Computed values

We ran transition-state theory on rev-vdW-DF2//r2SCAN+rVV10 on the reaction HfCp2Cl2 → Hf(C5H5)2Cl* + Cl* (HfCp2Cl2 = dichlorobis(cyclopentadienyl)hafnium) at a full inhibitor layer of acetic acid (bound by AcOH → C2H3O2* + ½ H2; 7.6 per nm²), less one molecule per cell, on bare Ru(0001) slab (1.57 nm² supercell, gas pressure 10 Pa) (remark: not checked against measurements; a product has no bond to the surface, and might desorb; an unconfirmed saddle; the product can fall back, so it assumes a further step that takes 1 s; with estimated vibrations) and found that its log10 of the site-normalized net reaction rate in s⁻¹ at 150 °C, with competing channels neglected is -19.9, its log10 of the site-normalized net reaction rate in s⁻¹ at 250 °C, with competing channels neglected is -16.5 and its log10 of the site-normalized net reaction rate in s⁻¹ at 350 °C, with competing channels neglected is -14.7. When the reaction C6H6O3P* + H* → C6H6 + HO3P* at a full inhibitor layer of phenylphosphonic acid (bound by PhPO3H2 + OH* → PC6H6O3* + H2O; 3.6 per nm²) on amorphous Al$_{2}$O$_{3}$ surface with an OH density of 7.2 nm⁻² (slab cell with a surface area of 1.11 nm²) is calculated with transition-state theory on HSE06-D3(BJ)//r2SCAN+rVV10 (remark: r2SCAN+rVV10 missed its lab check on layers' densities and losses; a higher saddle may lie on the way; one patch of a glass that a learned potential made; the loss may only thin the layer; the slab has a lower form), the log10 of the site-normalized net reaction rate in s⁻¹ at 150 °C, with competing channels neglected is -18.9, the log10 of the site-normalized net reaction rate in s⁻¹ at 250 °C, with competing channels neglected is -12.7, the log10 of the site-normalized net reaction rate in s⁻¹ at 350 °C, with competing channels neglected is -8.6 and the log10 of the site-normalized net reaction rate in s⁻¹ at 450 °C, with competing channels neglected is -5.6. We ran transition-state theory on rev-vdW-DF2//r2SCAN+rVV10 on the reaction [C2H5O]* + Hf(MeCp)2Me(OMe) → Me* + [C2H5O]Hf(MeCp)2(OMe) (Hf(MeCp)2Me(OMe) = methoxo(methyl)bis(methylcyclopentadienyl)hafnium) at a full inhibitor layer of ethanol (bound by EtOH → C2H5O* + ½ H2; 4.7 per nm²), less one molecule per cell, on bare Cu(111) slab (1.48 nm² supercell, gas pressure 10 Pa) (remark: not checked against measurements; a higher saddle may lie on the way; an unconfirmed saddle; with estimated vibrations) and found that its log10 of the site-normalized net reaction rate in s⁻¹ at 150 °C, with competing channels neglected is -7.7, its log10 of the site-normalized net reaction rate in s⁻¹ at 250 °C, with competing channels neglected is -6.9 and its log10 of the site-normalized net reaction rate in s⁻¹ at 350 °C, with competing channels neglected is -6.3. We ran transition-state theory on r2SCAN+rVV10 on the reaction MoCl5 → MoCl4* + Cl* on bare Co(0001) (0.84 nm² cell, gas at 10 Pa) (remark: this method missed its lab check on sticking probabilities; an upper limit; no saddle was found; the adsorbed molecule has a nearly broken bond) and found that its log10 of the site-normalized net reaction rate in s⁻¹ at 150 °C, with competing channels neglected is 4.2, its log10 of the site-normalized net reaction rate in s⁻¹ at 250 °C, with competing channels neglected is 4.1, its log10 of the site-normalized net reaction rate in s⁻¹ at 350 °C, with competing channels neglected is 4.1 and its log10 of the site-normalized net reaction rate in s⁻¹ at 450 °C, with competing channels neglected is 4.1.